Crystal, Space group, System, Theory, D(E) averaged from about 0.4 eV below to about 0.4 eV above E_F [states/eV per atom]
AlGa3In4Se8, P-42m, "Zn_{In}, 1 in 8", HISS, 0.062
WCoPt, Imm2, -, HSE06, 0.495
W3Ag, Pm-3m, "Cr substituting for W, 1 in 24", r2SCAN, 0.566
Ta2BaKO6, Fm-3m, -, HSE06, 0.156